DFT results

compound & case & method & remark & quadrupole coupling C_Q of ¹⁷O [MHz] & field-gradient asymmetry η \\
\hline
low-density non-crystalline InGaZnO$_4$ (mass density 5.24 g/cm³) & O atom (bonded to 1 In and 2 Ga; 4.00 Å from the defect) at interstitial H (charge +1; as a hydroxyl; nearest metals Ga at 2.4 Å, Zn at 2.5 Å, Ga at 2.7 Å, Ga at 3.4 Å and Zn at 3.5 Å) & r2SCAN & such values missed their lab check; a learned potential made the glass & 5.33 & 0.45 \\